Computed values

Ge11Si (space group Cm)
functional: GFN1-xTB (tight binding)
wavenumber of the lowest-lying optical phonon at the Brillouin zone centre (negative if imaginary): 48.23 1/cm